Task: estimate the optB88-vdW//r2SCAN+rVV10 result for the reaction HfCl4 → HfCl3* + Cl* at a full inhibitor layer of trichloro(propyl)silane (bound by Si(nPr)Cl3 → SiC3H7* + 3 Cl*; 1.3 per nm²), less one molecule per cell, on bare W(110) (1.48 nm² cell) (remark: not checked against measurements).
Answer: transition-state energy (relative to the separated reactants) -2.43 eV, activation barrier (from the adsorbed state) 0.32 eV, shift of the transition-state energy by the inhibitor (inhibited less uninhibited surface, each at its best site) 0.02 eV and reaction energy (from the separated reactants to the adsorbed products) -2.72 eV